Computed values

Calculations on CaMgIn (P4/nmm) with PET-OMAD-S (machine-learned potential) yield a bulk modulus B_0 of 35 GPa.